Calculated properties

| crystal | space group | case | theory | result | expt. |
|---|---|---|---|---|---|
| CrO(PO4) | P42/mbc | - | r2SCAN+U | density 3.14 g/cm³; energy above the convex hull of competing phases 45 meV per atom | - |
| triclinic Ru3Bi5 | No. 2 | - | r2SCAN+rVV10 | density 10.01 g/cm³; energy above the convex hull of competing phases 57 meV per atom; atomization energy per atom 4.05 eV atom⁻¹; electronic DOS g(EF) 0.41 per eV per atom | - |
| orthorhombic MgAgAs | No. 62 | - | r2SCAN+rVV10 | density 6.11 g/cm³; energy above the convex hull of competing phases 95 meV per atom; atomization energy per atom 3.03 eV atom⁻¹; electronic DOS g(EF) 0.01 per eV per atom | - |
| monoclinic YBiHfO5 | No. 14 | - | r2SCAN+rVV10 | density 8.22 g/cm³ | - |
| Sn4Si | P-1 | - | r2SCAN | density 5.27 g/cm³; energy above the convex hull of competing phases 66 meV per atom; atomization energy per atom 3.48 eV atom⁻¹; electronic DOS g(EF) 0.00 per eV per atom | - |
| orthorhombic NFO | No. 74 | - | r2SCAN+U | density 5.28 g/cm³; energy above the convex hull of competing phases 24 meV per atom | NiFe2O4 (spinel, Fd-3m): density 5.38 g/cm³ (298 K) |
| orthorhombic Y3GeO7 | No. 20 | - | r2SCAN | density 5.41 g/cm³; energy above the convex hull of competing phases 92 meV per atom; atomization energy per atom 6.38 eV atom⁻¹ | - |
| orthorhombic Ir2Si3 | No. 36 | - | r2SCAN | density 10.83 g/cm³; energy above the convex hull of competing phases 187 meV per atom; atomization energy per atom 6.15 eV atom⁻¹; electronic DOS g(EF) 0.17 per eV per atom | - |
| Ti2TcO6 | P-421m | - | r2SCAN+U | density 5.01 g/cm³; energy above the convex hull of competing phases 7 meV per atom | - |
| monoclinic CuPtSe2 | No. 11 | - | r2SCAN+rVV10 | density 9.17 g/cm³; energy above the convex hull of competing phases 31 meV per atom; atomization energy per atom 4.22 eV atom⁻¹; electronic DOS g(EF) 0.20 per eV per atom | - |
| orthorhombic YFeBC | No. 26 | - | r2SCAN | density 5.33 g/cm³; energy above the convex hull of competing phases 141 meV per atom; atomization energy per atom 5.97 eV atom⁻¹; electronic DOS g(EF) 0.18 per eV per atom | - |
| tetragonal Lu4FeCo3C4 | No. 115 | - | PBEsol | density 9.88 g/cm³; energy above the convex hull of competing phases 15 meV per atom; electronic DOS g(EF) 0.62 per eV per atom | - |
| Cr2SnSe5 | Cmc21 | - | r2SCAN+U+rVV10 | density 5.62 g/cm³; energy above the convex hull of competing phases 8 meV per atom | - |
| rhombohedral Na4LiMnOF5 | No. 160 | - | r2SCAN+U | density 2.98 g/cm³; energy above the convex hull of competing phases 64 meV per atom | - |
| monoclinic FeGa3O6 | No. 15 | - | r2SCAN+rVV10 | density 5.66 g/cm³; energy above the convex hull of competing phases 33 meV per atom; atomization energy per atom 5.12 eV atom⁻¹ | - |
| tetragonal Ti4Mn3Al | No. 123 | - | r2SCAN | density 5.59 g/cm³; energy above the convex hull of competing phases 24 meV per atom; atomization energy per atom 4.22 eV atom⁻¹; electronic DOS g(EF) 0.51 per eV per atom | - |
| trigonal BaHgGe2O6 | No. 162 | - | r2SCAN | density 6.56 g/cm³; energy above the convex hull of competing phases 225 meV per atom; atomization energy per atom 4.40 eV atom⁻¹ | - |
| trigonal PdCuC | No. 147 | - | r2SCAN | density 8.41 g/cm³; energy above the convex hull of competing phases 44 meV per atom; atomization energy per atom 5.24 eV atom⁻¹; electronic DOS g(EF) 0.30 per eV per atom | - |
| cubic LiBeGe14Bi | No. 216 | - | r2SCAN | density 5.45 g/cm³; energy above the convex hull of competing phases 85 meV per atom; atomization energy per atom 3.61 eV atom⁻¹; electronic DOS g(EF) 0.04 per eV per atom | - |
| cubic strontium hydride | No. 225 | - | r2SCAN | density 2.96 g/cm³; atomization energy per atom 2.79 eV atom⁻¹ | SrH2 (Pnma): cohesive energy 2.69 eV per atom; SrH2 (orthorhombic, Pnma): density 3.26 g/cm³ |
| trigonal Sb4As2Te3 | No. 156 | - | r2SCAN+rVV10 | density 6.42 g/cm³; energy above the convex hull of competing phases 29 meV per atom; atomization energy per atom 2.80 eV atom⁻¹; electronic DOS g(EF) 0.06 per eV per atom | - |
| cubic CaCoH3 | No. 221 | - | r2SCAN | density 3.87 g/cm³; energy above the convex hull of competing phases 5 meV per atom; atomization energy per atom 3.28 eV atom⁻¹ | - |
| monoclinic ordered Sn0.25Ge0.25Si0.5 | No. 10 | - | r2SCAN | density 4.22 g/cm³; energy above the convex hull of competing phases 61 meV per atom; atomization energy per atom 4.06 eV atom⁻¹; electronic DOS g(EF) 0.06 per eV per atom | - |
| tetragonal PdAgGa2 | No. 136 | - | r2SCAN | density 8.25 g/cm³; energy above the convex hull of competing phases 149 meV per atom; atomization energy per atom 3.36 eV atom⁻¹; electronic DOS g(EF) 0.38 per eV per atom | - |
| Ba3RhAs3 | P63/mmc | - | r2SCAN | density 4.96 g/cm³; energy above the convex hull of competing phases 352 meV per atom; atomization energy per atom 3.74 eV atom⁻¹; electronic DOS g(EF) 0.89 per eV per atom | - |
| triclinic HfNb2O5 | No. 2 | - | r2SCAN | density 7.34 g/cm³; energy above the convex hull of competing phases 132 meV per atom; atomization energy per atom 7.09 eV atom⁻¹ | - |
| triclinic Al2MoSe4 | No. 2 | - | r2SCAN+rVV10 | density 4.73 g/cm³; energy above the convex hull of competing phases 78 meV per atom; atomization energy per atom 4.27 eV atom⁻¹ | - |
| rhombohedral ordered B2SeS2 | No. 148 | - | r2SCAN+rVV10 | density 2.91 g/cm³; energy above the convex hull of competing phases 239 meV per atom; atomization energy per atom 4.44 eV atom⁻¹; electronic DOS g(EF) 0.25 per eV per atom | - |
| hexagonal ErMn2 | No. 194 | - | r2SCAN | density 7.89 g/cm³; energy above the convex hull of competing phases 11 meV per atom; electronic DOS g(EF) 0.75 per eV per atom | density 8.83 g/cm³ (MgZn2 type, X-ray density, X-ray powder diffraction) |
| Sc4Si | C2/c | - | r2SCAN | density 3.11 g/cm³; energy above the convex hull of competing phases 50 meV per atom; atomization energy per atom 4.54 eV atom⁻¹; electronic DOS g(EF) 0.79 per eV per atom | - |
| TmPtScO5 | Cm | - | r2SCAN | density 8.48 g/cm³; energy above the convex hull of competing phases 101 meV per atom | - |
| monoclinic InGaIrS5 | No. 8 | no spin | r2SCAN+rVV10 | density 5.71 g/cm³; atomization energy per atom 4.14 eV atom⁻¹ | - |